We ran r2SCAN on neutral phosphorus on the indium site (next to 4 As) in monoclinic Al5In2P2As5 (Cm) (supercell of 42 atoms) and found that its average outward relaxation of the first-neighbor shell around the defect is -0.070 angstrom and its largest atomic shift in the host crystal is 0.166 angstrom.